Calculated properties

[r2SCAN meta-GGA] ordered Mg0.25Hg0.25Zn0.5Te (P3m1, no. 156), -1% (0001) biaxial strain: mean atomic volume = 31.1 Å3/atom
[r²SCAN+rVV10] Co2CrS4 (P-42m, no. 111) (remark: doubtful): mean atomic volume = 19.4 Å3/atom